First-principles data

| Formula | Case | Theory | Remark | Result |
|---|---|---|---|---|
| Mo-for-Ni substitution at the Σ11 (113)[1-10] symmetric tilt grain boundary in cubic fluorite-type NiSi₂ | solute concentration at the boundary of 1 atom/0.72 nm² | GGA-PBEsol | not checked against measurements | segregation energy at the most stable site, relative to a substitutional site in bulk NiSi₂ (negative = favorable segregation) -0.72 eV |
| Al substituting for Ni at the coincidence interface of Si-terminated NiSi2(111) with O-terminated α-quartz SiO2(0001) | substituting on the most open Ni site, one solute atom per 0.88 nm², matched at 7:4 surface cells, rotated by 19.1°, SiO2 strained by 2.4% and 2.4% | r²SCAN | not checked against measurements; an idealized interface, with no sites tried inside the SiO2; the partner has distorted | energy of the segregated solute minus that of the solute on a substitutional site in bulk NiSi₂ -0.64 eV |